DFT results

[vdW-DF-cx] Zn3Al2O6 in R3m: reciprocal of the direction-averaged inverse hole effective mass = 1.184 m0
[r2SCAN] In4AlP5 in I-4m2: reciprocal of the direction-averaged inverse hole effective mass = 0.222 m0
[r2SCAN] 2H-LiTaS2: reciprocal of the direction-averaged inverse hole effective mass = 0.559 m0
[mBJ] CdBAsO5 in P3121 (remark: doubtful): reciprocal of the direction-averaged inverse hole effective mass = 1.706 m0
[MGGAC] KAu2P in I-42d, +1.5% biaxial strain in the (001) plane: reciprocal of the direction-averaged inverse hole effective mass = 0.384 m0
[r2SCAN] AgAlSiTe4 in I-4, ε = +2.4% along [001], all other strain components zero: reciprocal of the direction-averaged inverse hole effective mass = 0.346 m0, energy difference ΔE with respect to the unstrained lattice = 2.586 meV per atom, uniaxial stress (tension positive) = 1.121 GPa
[rVV10] C12H10Cl2HgN2O4 in P-1, at 0.5 GPa (remark: doubtful): reciprocal of the direction-averaged inverse hole effective mass = 2.051 m0
[r2SCAN] ordered Si0.125Ge0.875 in P-4m2: reciprocal of the direction-averaged inverse hole effective mass = 0.082 m0
[r2SCAN+D4] ordered In0.75Al0.25P0.75As0.25 in P3m1, -1.5% (0001) biaxial strain: reciprocal of the direction-averaged inverse hole effective mass = 0.230 m0, energy difference ΔE with respect to the unstrained lattice = 5.582 meV per atom, average in-plane stress (tensile positive) = -2.404 GPa
[WC] Ag2MgSiO4 in I-4, pressurized to 2 GPa (remark: doubtful): reciprocal of the direction-averaged inverse hole effective mass = 2.277 m0
[WC] alpha-alane: reciprocal of the direction-averaged inverse hole effective mass = 0.997 m0
[rev-vdW-DF2] SbN9 in R-3: reciprocal of the direction-averaged inverse hole effective mass = 1.556 m0
[HSE06] PbHfN2O8 in P-3 (remark: doubtful): reciprocal of the direction-averaged inverse hole effective mass = 2.167 m0
[r2SCAN] Ca8BiPTe4Br2 in C222: reciprocal of the direction-averaged inverse hole effective mass = 0.394 m0
[r2SCAN] ZrTiO4 in P2/c, -3% biaxial strain in the (010) plane: reciprocal of the direction-averaged inverse hole effective mass = 1.929 m0, average in-plane stress (tensile positive) = -14.79 GPa
[TM] In4Ga2P5As in P3m1: reciprocal of the direction-averaged inverse hole effective mass = 0.167 m0
[PBEsol] ordered Li2Sn0.5Si0.5S3 in Cm: reciprocal of the direction-averaged inverse hole effective mass = 1.100 m0
[r2SCAN] Ag3P11 in Cm, -4.5% (001) biaxial strain, out-of-plane dimension fixed: reciprocal of the direction-averaged inverse hole effective mass = 0.308 m0, energy difference ΔE with respect to the unstrained lattice = 45.42 meV per atom, average in-plane stress (tensile positive) = -8.640 GPa
[GLLB-SC] wurtz-stannite AgCd2GaS4, -3% (001) biaxial strain: reciprocal of the direction-averaged inverse hole effective mass = 0.537 m0
[PBEsol] wurtzite ZnTe in P63mc, -1% uniaxial strain along [11-20]: reciprocal of the direction-averaged inverse hole effective mass = 0.236 m0, energy difference ΔE with respect to the unstrained lattice = 0.685 meV per atom, uniaxial stress (tension positive) = -0.676 GPa [observed: unstrained ZnTe (phase not stated): hole mass = 0.6 m_e (weighted average)]
[r2SCAN+D3(BJ)] CI2Se4 in Pna21 (remark: doubtful: it relaxed to a cell whose proportions differ from the given one's by over 8%): reciprocal of the direction-averaged inverse hole effective mass = 2.171 m0
[OFR2] Ba2La2ZnW2O12 in R-3: reciprocal of the direction-averaged inverse hole effective mass = 2.620 m0
[r2SCAN] Na2AgAsSeS3 in Cm (remark: doubtful): reciprocal of the direction-averaged inverse hole effective mass = 1.620 m0
[LDA] LaLu2TaO7 in Cmcm: reciprocal of the direction-averaged inverse hole effective mass = 1.432 m0
[r2SCAN] t-lanthanum vanadate, uniaxially strained by +2% along [100] (remark: doubtful): reciprocal of the direction-averaged inverse hole effective mass = 1.550 m0
[PBEsol] Mg2Pb3S3Se2 in R-3m: reciprocal of the direction-averaged inverse hole effective mass = 0.230 m0, median photon energy hν for optical transitions = 3.533 eV
[TASK] Ba6SnO8 in Fm-3m (remark: doubtful): reciprocal of the direction-averaged inverse hole effective mass = 1.161 m0
[r2SCAN] ordered Ba0.25Ca0.75Se in Imma: reciprocal of the direction-averaged inverse hole effective mass = 0.474 m0, energy difference ΔE with respect to the P4/mmm ordered configuration = -4.041 meV per atom
[N12] MgSn3O4 in P4mm: reciprocal of the direction-averaged inverse hole effective mass = 1.556 m0
[r2SCAN] ordered Sc0.6Ga0.4N in I-4m2: reciprocal of the direction-averaged inverse hole effective mass = 1.078 m0, modulus of rigidity (Hill average) = 60.01 GPa, VRH Young's modulus = 160.3 GPa, elastic stiffness constant C11 = 283.5 GPa, elastic stiffness constant C12 = 67.75 GPa
[PBEsol] ordered CuIn0.25Ga0.25Al0.5S2 in Amm2, ε = +2% along [100], all other strain components zero: reciprocal of the direction-averaged inverse hole effective mass = 0.401 m0, energy difference ΔE with respect to the unstrained lattice = 3.064 meV per atom, uniaxial stress (tension positive) = 2.766 GPa
[BLYP+D3(BJ)] Ga4Al3Sb3As4 in Imm2: reciprocal of the direction-averaged inverse hole effective mass = 0.096 m0